With PW6B95-D3(BJ)//ωB97X-D3(BJ), we obtain for gaseous Ir(SiH2Cl)Cl4 (remark: the singlet is spin-contaminated, so the true gap may be twice this; a species has a lower, rearranged form; strong spin-orbit coupling is left out) a singlet–triplet energy difference (singlet minus triplet) of 18.3 kJ mol⁻¹.
With ωB97M-V//ωB97X-D3(BJ), we obtain for gaseous Ni(EtCp)(SiH3) (remark: the singlet is spin-contaminated, so the true gap may be twice this) a singlet–triplet energy difference (singlet minus triplet) of 34.8 kJ mol⁻¹.
Calculations on gaseous CoO(CH2CHCH2)(CO)2 with PBE0-D3(BJ)//ωB97X-D3(BJ) (remark: the singlet is spin-contaminated, so the true gap may be twice this; a species has a lower, rearranged form) yield a singlet–triplet energy difference (singlet minus triplet) of 28.6 kJ mol⁻¹.
Calculations on gaseous Ir(SiClF2)Cl2 with PBE0-D3(BJ)//ωB97X-D3(BJ) (remark: the singlet is spin-contaminated, so the true gap may be twice this; strong spin-orbit coupling is left out) yield a singlet–triplet energy difference (singlet minus triplet) of 17.6 kJ mol⁻¹.
With r²SCAN-D4//ωB97X-D3(BJ), we obtain for gaseous Mo(CH3O)CpCl2 a singlet–triplet energy difference (singlet minus triplet) of 21.0 kJ mol⁻¹.
With PW6B95-D3(BJ)//ωB97X-D3(BJ), we obtain for gaseous MoH2Cl2 (remark: the singlet is spin-contaminated, so the true gap may be twice this) a singlet–triplet energy difference (singlet minus triplet) of 32.8 kJ mol⁻¹.